{"compound": "the gas-phase dissociation SiHMeCl → SiMeCl + H", "method": "B2GP-PLYP-D3(BJ)//ωB97X-D3(BJ)", "remark": "not checked against measurements", "bond dissociation energy (BDE) at 0 K [eV]": 2.43}